r2SCAN+rVV10 run on cubic TlInSiF6 (Fm-3m) finished: bulk modulus = 27 GPa
r2SCAN meta-GGA run on tetragonal BaSrNi2O4 (I4/mmm) finished: bulk modulus = 113 GPa
r2SCAN meta-GGA run on anti-K2NiF4-type Ca4Sb2O finished: bulk modulus = 54 GPa
r2SCAN meta-GGA run on Zr3NbMo4N8 (Pm) finished: bulk modulus = 302 GPa
r2SCAN+U run on orthorhombic CuMgO2 (Pmma) finished: bulk modulus = 158 GPa
r2SCAN+rVV10 run on trigonal CdMn3S4 (P3m1) finished: bulk modulus = 62 GPa
r2SCAN meta-GGA run on hexagonal MgPd3 (P63/mmc) finished: bulk modulus = 141 GPa
r2SCAN meta-GGA run on triclinic B5C36N5 (P1) finished: bulk modulus = 142 GPa
r2SCAN meta-GGA run on trigonal Cs2ReF6 (P-3m1) finished: bulk modulus = 26 GPa
GGA-PBEsol run on tetragonal FeCoAl2 (P4/mmm) finished: bulk modulus = 193 GPa
r2SCAN+U run on triclinic GeVO(PO4) (P-1) finished: bulk modulus = 42 GPa
r2SCAN+U run on monoclinic Fe3TiO6 (Cm) finished: bulk modulus = 150 GPa
r2SCAN meta-GGA run on orthorhombic Y2FeNi9 (Immm) finished: bulk modulus = 159 GPa
r2SCAN+rVV10 run on orthorhombic BaZrSe3 (Pnma) finished: bulk modulus = 65 GPa
r2SCAN meta-GGA run on cubic TaNiSn (F-43m) finished: bulk modulus = 166 GPa
r2SCAN meta-GGA run on Cr2ZnN (P63/mmc) finished: bulk modulus = 134 GPa
r2SCAN meta-GGA run on cubic TiW3Fe4 (Im-3m) finished: bulk modulus = 180 GPa
r2SCAN meta-GGA run on MnHfN2 (I41/amd) finished: bulk modulus = 194 GPa
r2SCAN meta-GGA run on tetragonal PtBe (P4/mmm) finished: bulk modulus = 227 GPa
r2SCAN+U run on tetragonal Cu2Ni5O8 (P4/mnc) finished: bulk modulus = 177 GPa
r2SCAN meta-GGA run on orthorhombic Sr4Ti4O11 (Amm2) finished: bulk modulus = 163 GPa
GGA-PBEsol run on hexagonal Zr3O (P6/mmm) finished: bulk modulus = 137 GPa
r2SCAN meta-GGA run on Zr3Co3GaSi2 (Pnma) finished: bulk modulus = 149 GPa
r2SCAN+rVV10 run on orthorhombic Ge2Te (Cmcm) finished: bulk modulus = 36 GPa